Calculated properties

Crystal & Space group & Case & Functional & Remark & Result \\
\hline
Hf3Co & Cmcm & neutral Hf vacancy (14-fold site), 24-atom cell & DFT (r2SCAN) & doubtful: a label or description may not fit the structure that was computed & average outward breathing displacement of the defect's nearest neighbours -0.095 Å \\
Ga1 In2 Se3 & C2/m & neutral vacant gallium site, 36-site supercell & r²SCAN+D3(BJ) & - & average outward breathing displacement of the defect's nearest neighbours 0.044 Å; maximum host-atom displacement Δr_max 0.475 Å \\
Al1 As3 B2 & P3m1 & neutral arsenic-on-aluminum antisite defect, 54-site supercell & DFT (r2SCAN) & - & average outward breathing displacement of the defect's nearest neighbours 0.135 Å; maximum host-atom displacement Δr_max 0.277 Å \\
Pt6 V1 Zr1 & P4/mmm & neutral vacant platinum site (next to 8 Pt and 4 Zr), 32-site supercell & DFT (r2SCAN) & - & average outward breathing displacement of the defect's nearest neighbours -0.045 Å; maximum host-atom displacement Δr_max 0.093 Å \\
ordered Mg2In2.5Ga0.5 & P-1 & neutral indium-on-magnesium antisite defect (next to 1 Ga, 8 In and 3 Mg), 30-site supercell & DFT (r2SCAN) & - & average outward breathing displacement of the defect's nearest neighbours 0.034 Å; maximum host-atom displacement Δr_max 0.109 Å \\
Ag2 Ge1 Hg1 Te4 & I-4 & neutral vacant silver site (site 2 of 2), 32-site supercell & DFT (r2SCAN) & - & average outward breathing displacement of the defect's nearest neighbours -0.188 Å; maximum host-atom displacement Δr_max 0.207 Å \\
Mg3Zn4O7 & C2/m & neutral Zn vacancy (site 2 of 2), 28-atom cell & DFT (r2SCAN) & - & average outward breathing displacement of the defect's nearest neighbours 0.137 Å; maximum host-atom displacement Δr_max 0.168 Å \\
Ca2MgAg3Al4 & P-4m2 & neutral Al-on-Ag antisite (5-fold site), 30-atom cell & DFT (PBEsol) & - & average outward breathing displacement of the defect's nearest neighbours 0.013 Å; maximum host-atom displacement Δr_max 0.050 Å \\
Cd3 S1 Se2 & P6_3mc & neutral vacant cadmium site (next to 4 Se), 48-site supercell & DFT (r2SCAN) & - & average outward breathing displacement of the defect's nearest neighbours -0.184 Å; maximum host-atom displacement Δr_max 0.280 Å \\
ordered HfPtSe2.5Te1.5 & Pm & neutral vacant tellurium site (site 3 of 3), 24-site supercell & r²SCAN+D3(BJ) & - & average outward breathing displacement of the defect's nearest neighbours -0.058 Å; maximum host-atom displacement Δr_max 0.351 Å \\
In4 Ir1 Pd3 & P4/mmm & neutral palladium-on-indium antisite defect (next to 6 In, 4 Ir and 4 Pd), 32-site supercell & DFT (r2SCAN) & - & average outward breathing displacement of the defect's nearest neighbours -0.009 Å; maximum host-atom displacement Δr_max 0.100 Å \\
As6 Ga3 In4 Sb1 & R3m & neutral vacant indium site (site 4 of 4), 42-site supercell & DFT (r2SCAN) & - & average outward breathing displacement of the defect's nearest neighbours -0.284 Å; maximum host-atom displacement Δr_max 0.315 Å \\
Ge4 Si7 Sn1 & P3m1 & neutral vacant silicon site (site 2 of 7), 36-site supercell & DFT (r2SCAN) & - & average outward breathing displacement of the defect's nearest neighbours -0.493 Å; maximum host-atom displacement Δr_max 2.218 Å \\
MnFe2Pd4Ni5 & P4mm & neutral Ni-on-Fe antisite (next to 4 Ni and 8 Pd), 48-atom cell & DFT (PBEsol) & - & average outward breathing displacement of the defect's nearest neighbours 0.000 Å; maximum host-atom displacement Δr_max 0.016 Å \\
ordered Hf0.75Zr0.25O2 & C2/m & neutral vacant oxygen site (site 3 of 3), 36-site supercell & hybrid DFT (HSE06) & - & average outward breathing displacement of the defect's nearest neighbours -0.011 Å; maximum host-atom displacement Δr_max 0.058 Å \\
ordered Mg0.5Zn0.5O & P-42_1m & neutral vacant oxygen site (next to 3 Mg and 1 Zn), 32-site supercell & hybrid DFT (HSE06) & - & average outward breathing displacement of the defect's nearest neighbours -0.030 Å; maximum host-atom displacement Δr_max 0.248 Å \\
TaFe4Al3 & P4/mmm & neutral Ta-on-Al antisite (next to 5 Al, 8 Fe and 1 Ta), 32-atom cell & DFT (r2SCAN) & doubtful & average outward breathing displacement of the defect's nearest neighbours 0.022 Å; maximum host-atom displacement Δr_max 0.073 Å \\
ordered NbSnS3.5Se0.5 & P3m1 & neutral vacant sulfur site (site 6 of 7), 36-site supercell & r²SCAN+D3(BJ) & - & average outward breathing displacement of the defect's nearest neighbours 0.375 Å; maximum host-atom displacement Δr_max 0.412 Å \\
ScPd5Si & P4/mmm & neutral Pd vacancy (12-fold site), 28-atom cell & DFT (r2SCAN) & - & average outward breathing displacement of the defect's nearest neighbours -0.018 Å; maximum host-atom displacement Δr_max 0.041 Å \\
Co1 Pt1 W2 & I4/mmm & neutral tungsten-on-platinum antisite defect, 36-site supercell & DFT (r2SCAN) & - & average outward breathing displacement of the defect's nearest neighbours 0.011 Å; maximum host-atom displacement Δr_max 0.047 Å \\
La1 Mg1 Sn1 & P31m & neutral vacant tin site (next to 3 La and 6 Mg), 27-site supercell & DFT (r2SCAN) & - & average outward breathing displacement of the defect's nearest neighbours -0.136 Å; maximum host-atom displacement Δr_max 0.170 Å \\
Bi1 F6 Mo1 & R-3 & neutral vacant bismuth site, 32-site supercell & DFT (r2SCAN) & - & average outward breathing displacement of the defect's nearest neighbours 0.263 Å; maximum host-atom displacement Δr_max 0.265 Å \\
As1 Be1 P1 Sn1 & Cc & neutral vacant arsenic site, 32-site supercell & DFT (r2SCAN) & doubtful: a label or description may not fit the structure that was computed & average outward breathing displacement of the defect's nearest neighbours 0.401 Å \\
SrCa2Ir & Cmcm & neutral Ca-on-Sr antisite, 24-atom cell & DFT (r2SCAN) & - & average outward breathing displacement of the defect's nearest neighbours 0.000 Å; maximum host-atom displacement Δr_max 0.118 Å \\
Nb1 S2 Se6 W3 & Imm2 & neutral vacant selenium site (site 3 of 3), 24-site supercell & r²SCAN+rVV10 & - & average outward breathing displacement of the defect's nearest neighbours -0.068 Å; maximum host-atom displacement Δr_max 0.102 Å \\
Sc4SiTe3 & P2/c & neutral Si vacancy, 32-atom cell & DFT (r2SCAN) & - & average outward breathing displacement of the defect's nearest neighbours 0.186 Å; maximum host-atom displacement Δr_max 0.331 Å \\
ordered Ga0.875Al0.125As0.25Sb0.75 & Cm & neutral vacant arsenic site (next to 4 Ga), 32-site supercell & DFT (r2SCAN) & - & average outward breathing displacement of the defect's nearest neighbours -0.180 Å; maximum host-atom displacement Δr_max 0.716 Å \\
ZnGa2S2Te2 & P1 & neutral S vacancy (site 2 of 2), 35-atom cell & DFT (r2SCAN) & - & average outward breathing displacement of the defect's nearest neighbours -0.069 Å; maximum host-atom displacement Δr_max 0.672 Å \\
Ag2 Ba1 F8 & I422 & neutral vacant silver site, 33-site supercell & DFT (r2SCAN) & - & average outward breathing displacement of the defect's nearest neighbours -0.402 Å; maximum host-atom displacement Δr_max 0.444 Å \\
C2 Ga1 V3 & P6_3/mmc & neutral vacant gallium site, 48-site supercell & DFT (r2SCAN) & - & average outward breathing displacement of the defect's nearest neighbours -0.004 Å; maximum host-atom displacement Δr_max 0.059 Å \\
Pd1 Pt1 Sn4 & P4/mmm & neutral tin-on-platinum antisite defect, 24-site supercell & DFT (r2SCAN) & - & average outward breathing displacement of the defect's nearest neighbours 0.153 Å; maximum host-atom displacement Δr_max 0.154 Å \\
Al4 Ca2 Pd1 Pt3 & P-4m2 & neutral vacant platinum site (4-fold site), 40-site supercell & DFT (r2SCAN) & - & average outward breathing displacement of the defect's nearest neighbours -0.201 Å; maximum host-atom displacement Δr_max 0.229 Å \\